First-principles data

HISS predicts that RuNi3Al4 intermetallic (space group P4/mmm, tetragonal) has a mean density of states in a window of roughly ±0.4 eV centred on E_F of 0.238 states/eV per atom. r2SCAN predicts that an Au dopant on a Ni site in zirconium nickel antimonide (Zr5NiSb3) (space group P6_3/mcm, hexagonal) (1 out of 4) has a mean density of states in a window of roughly ±0.4 eV centred on E_F of 0.597 states/eV per atom. BLYP gives CuTi4InSe8 (space group I-4m2) a mean density of states in a window of roughly ±0.4 eV centred on E_F of 0.593 states/eV per atom, a spin polarization P close to the Fermi level of 56.99 % and a highest spin magnetic moment among all atomic sites of 0.792 μB. r2SCAN predicts that Mn2Ni10AlGa3 intermetallic (space group Amm2, orthorhombic) has a mean density of states in a window of roughly ±0.4 eV centred on E_F of 0.659 states/eV per atom, a spin polarization P close to the Fermi level of -27.65 % and a highest spin magnetic moment among all atomic sites of 3.721 μB. LDA gives VPdNi4 intermetallic (space group F-43m, cubic) a mean density of states in a window of roughly ±0.4 eV centred on E_F of 1.014 states/eV per atom. HSE06 gives a Pb dopant on an In site (next to 3 Ag and 9 In) in Ag3In4Sn intermetallic (space group P3m1, trigonal) (1 out of 16) (remark: doubtful) a mean density of states in a window of roughly ±0.4 eV centred on E_F of 0.332 states/eV per atom. PBEsol predicts that a neutral Ti-on-In antisite in titanium indium nitride (Ti3InN2) (space group P6_3/mmc, hexagonal) (48-site supercell) has a mean density of states in a window of roughly ±0.4 eV centred on E_F of 0.544 states/eV per atom. optPBE-vdW gives a neutral Sc vacancy (next to 4 Ag and 9 Sc) in Sc4RuAg intermetallic (space group P4/mmm, tetragonal) (24-site supercell) a mean density of states in a window of roughly ±0.4 eV centred on E_F of 1.057 states/eV per atom. PBEsol predicts that a vanadium dopant on a Co site in Heusler GaMnCo2 (space group Fm-3m, cubic) (1 out of 16) (remark: doubtful) has a mean density of states in a window of roughly ±0.4 eV centred on E_F of 0.761 states/eV per atom, a spin polarization P close to the Fermi level of 45.20 %, a total spin magnetic moment of the cell of 29.08 μB and a highest spin magnetic moment among all atomic sites of 2.646 μB. r²SCAN+SOC predicts that Hf5S3Se5Te2 (space group P3m1) has a mean density of states in a window of roughly ±0.4 eV centred on E_F of 0.208 states/eV per atom. r2SCAN predicts that a neutral Pd vacancy (site 1 of 4) in LaPd9In2 intermetallic (space group P4/mmm, tetragonal) (24-site supercell) has a mean density of states in a window of roughly ±0.4 eV centred on E_F of 0.594 states/eV per atom. r2SCAN predicts that a Bi dopant on a vanadium site in tetragonal V2ZnO4 (1 out of 8) has a mean density of states in a window of roughly ±0.4 eV centred on E_F of 0.413 states/eV per atom, a spin polarization P close to the Fermi level of -5.98 %, a total spin magnetic moment of the cell of 1.566 μB and a highest spin magnetic moment among all atomic sites of 1.821 μB. BEEF-vdW gives Y3CuAl3 intermetallic (space group P-1, triclinic) a mean density of states in a window of roughly ±0.4 eV centred on E_F of 0.873 states/eV per atom. vdW-DF3-opt1 predicts that Pd7Au3Zn2 intermetallic (space group Fmmm, orthorhombic) has a mean density of states in a window of roughly ±0.4 eV centred on E_F of 0.734 states/eV per atom. r²SCAN+SOC predicts that WC-type MoP has a mean density of states in a window of roughly ±0.4 eV centred on E_F of 0.381 states/eV per atom. r2SCAN gives an As dopant on an Au site in Nb3Au2 intermetallic (space group I4/mmm, tetragonal) (1 out of 10) a mean density of states in a window of roughly ±0.4 eV centred on E_F of 0.575 states/eV per atom.